NpAl₃ (#221), +3% strain applied along the [110] axis | HSE06 (remark: not the ground state; doubtful) | lowest Γ-point phonon frequency excluding acoustic modes (imaginary reported as negative): 155.0 cm⁻¹
CaMgAuSi₂ (#119) | GGA-PBEsol | lowest Γ-point phonon frequency excluding acoustic modes (imaginary reported as negative): 101.8 cm⁻¹
Cs₂PbCl₅Br (#107) | GGA-PBEsol | lowest Γ-point phonon frequency excluding acoustic modes (imaginary reported as negative): 36.42 cm⁻¹
NbWMoTe₆ (#156) | rVV10 | lowest Γ-point phonon frequency excluding acoustic modes (imaginary reported as negative): 18.26 cm⁻¹